When B2 MgY [Pm-3m, no. 221] (initial structure: CsCl type) is calculated with PBEsol, the incompressibility is 43 GPa. When it is measured, the bulk modulus is 42 GPa (Voigt average from measured stiffnesses).
When Pd$_2$Ni$_2$GeSi$_3$ [Pm, no. 6] is calculated with SevenNet-l3i5 (machine-learned potential), the incompressibility is 150 GPa.
When rock-salt lead telluride [Fm-3m, no. 225] is calculated with r²SCAN+rVV10, the incompressibility is 45 GPa. Experimentally, it has a bulk modulus of 41.1 GPa (303 K).
We ran MACE-MPA-0 (machine-learned potential) on NbPtSi [F-43m, no. 216] and found that its incompressibility is 184 GPa.